Task: estimate the DFT-r2SCAN result for the recoil ejection of TiH from the surface of H-modified TiN(100) (1.4 H nm⁻² added to the bare surface) (whole TiH group kicked along the outward surface normal, 5 Ti–N bonds to the surface, group's Ti atom 1.75 Å below the topmost atom, 0.71 nm² cell, 0 K).
Answer: mean d_Ti-N to the surface prior to the kick 2.15 Å, Ti-H bond length within the group before the kick 1.75 Å, net Bader charge on the group before the kick 1.32 e, q_Bader of the kicked Ti (before the kick) 1.84 e and mean partial charge from Bader analysis on the nitrogen attached to it before momentum transfer -1.71 e